Task: estimate the r2SCAN result for LiNi7Mo8O32 (C2) (element: Li).
Answer: computed band gap with one Li atom removed 0.00 eV